First-principles data

HSE (32% exact exchange) predicts that the S dopant in Al<sub>41</sub>Ga<sub>2</sub>In<sub>5</sub>N<sub>48</sub> has an energy of formation from the unstrained binaries of 58 meV per cation.
HSE (32% exact exchange) gives Sn in Al26Ga22N48 an energy of formation from the unstrained binaries of 11 meV per cation.
HSE (32% exact exchange) predicts that Al<sub>42</sub>Ga<sub>6</sub>N<sub>48</sub>:Sn at a strain of +1.5% has an energy of formation from the unstrained binaries of 6 meV per cation.
HSE (32% exact exchange) gives Al<sub>38</sub>Ga<sub>8</sub>In<sub>2</sub>N<sub>48</sub>:Sn at a strain of +2% an energy of formation from the unstrained binaries of 37 meV per cation.
HSE (32% exact exchange) predicts that Al<sub>14</sub>Ga<sub>34</sub>N<sub>48</sub>:Sn at a strain of +2% has an energy of formation from the unstrained binaries of 11 meV per cation.
HSE (32% exact exchange) predicts that the Se dopant in Al<sub>36</sub>Ga<sub>12</sub>N<sub>48</sub> has an energy of formation from the unstrained binaries of 8 meV per cation.
HSE (32% exact exchange) gives Al<sub>18</sub>Ga<sub>30</sub>N<sub>48</sub>:Se at a strain of +2% an energy of formation from the unstrained binaries of 14 meV per cation.
HSE (32% exact exchange) gives Al<sub>38</sub>Ga<sub>9</sub>B<sub>1</sub>N<sub>48</sub>:Ge at a strain of −2% an energy of formation from the unstrained binaries of 83 meV per cation.
HSE (32% exact exchange) gives the S dopant in Al<sub>39</sub>Ga<sub>4</sub>In<sub>5</sub>N<sub>48</sub> an energy of formation from the unstrained binaries of 61 meV per cation.
HSE (32% exact exchange) predicts that Al<sub>40</sub>Ga<sub>8</sub>N<sub>48</sub>:Ge at a strain of −1% has an energy of formation from the unstrained binaries of 20 meV per cation.
HSE (32% exact exchange) predicts that Al<sub>48</sub>N<sub>48</sub>:Ge at a strain of +1% has an energy of formation from the unstrained binaries of -2 meV per cation.
HSE (32% exact exchange) predicts that the Ge dopant in Al<sub>24</sub>Ga<sub>24</sub>N<sub>48</sub> has an energy of formation from the unstrained binaries of 11 meV per cation.
HSE (32% exact exchange) gives the Se dopant in Al<sub>31</sub>Ga<sub>17</sub>N<sub>48</sub> an energy of formation from the unstrained binaries of 10 meV per cation.
HSE (32% exact exchange) predicts that Al<sub>32</sub>Ga<sub>16</sub>N<sub>48</sub>:Sn at a strain of −1% has an energy of formation from the unstrained binaries of 25 meV per cation.
HSE (32% exact exchange) gives the O dopant in Al<sub>42</sub>Ga<sub>5</sub>In<sub>1</sub>N<sub>48</sub> an energy of formation from the unstrained binaries of 16 meV per cation.
HSE (32% exact exchange) predicts that the Ge dopant in Al<sub>45</sub>Ga<sub>1</sub>B<sub>2</sub>N<sub>48</sub> has an energy of formation from the unstrained binaries of 72 meV per cation.
HSE (32% exact exchange) gives Al<sub>16</sub>Ga<sub>28</sub>B<sub>4</sub>N<sub>48</sub>:Se at a strain of −1% an energy of formation from the unstrained binaries of 180 meV per cation.
HSE (32% exact exchange) gives Al<sub>40</sub>Ga<sub>6</sub>B<sub>2</sub>N<sub>48</sub>:Ge at a strain of −1.5% an energy of formation from the unstrained binaries of 103 meV per cation.
HSE (32% exact exchange) gives C in Al30Ga16B2N48 at −2% strain an energy of formation from the unstrained binaries of 128 meV per cation.
HSE (32% exact exchange) predicts that the C dopant in Al<sub>38</sub>Ga<sub>4</sub>In<sub>6</sub>N<sub>48</sub> has an energy of formation from the unstrained binaries of 73 meV per cation.
HSE (32% exact exchange) gives the S dopant in Al<sub>45</sub>Ga<sub>3</sub>N<sub>48</sub> an energy of formation from the unstrained binaries of 2 meV per cation.
HSE (32% exact exchange) gives Al<sub>35</sub>Ga<sub>12</sub>B<sub>1</sub>N<sub>48</sub>:Ge at a strain of −2% an energy of formation from the unstrained binaries of 85 meV per cation.
HSE (32% exact exchange) predicts that Al<sub>28</sub>Ga<sub>20</sub>N<sub>48</sub>:Ge at a strain of +1% has an energy of formation from the unstrained binaries of 8 meV per cation.
HSE (32% exact exchange) gives Sn in Al28Ga19B1N48 an energy of formation from the unstrained binaries of 44 meV per cation.